Computed values

According to r²SCAN+rVV10 with HSE06 band edges, InP(100) deposited on CdGeAs$_2$(100), fit 3 (remark: not checked against measurements) has a valence band offset E$_v$(film) − E$_v$(substrate) of -0.52 eV and a conduction band offset E$_c$(film) − E$_c$(substrate) of 0.41 eV.
According to r²SCAN+rVV10 with HSE06 band edges, Cr$_2$O$_3$(0001) deposited on SrGeTeO$_6$(0001) has a valence band offset E$_v$(film) − E$_v$(substrate) of 2.33 eV and a conduction band offset E$_c$(film) − E$_c$(substrate) of 1.62 eV.